{"compound": "Ti4Ir2In5", "space_group": "P2/m, #10", "method": "r²SCAN", "field gradient Vzz (Ir) [×10²¹ V/m²]": 22.0, "field gradient's asymmetry (Ir)": 0.78, "quadrupole coupling size (Ir) [MHz]": 434, "highest NQR line (Ir) [MHz]": 238}
{"compound": "FrAuTl2", "space_group": "Cmcm, #63", "system": "197Au Mössbauer spectrum", "method": "r²SCAN", "quadrupole splitting (Au) [mm/s]": 1.66, "field gradient Vzz (Au) [×10²¹ V/m²]": 14.6, "field gradient's asymmetry (Au)": 0.68}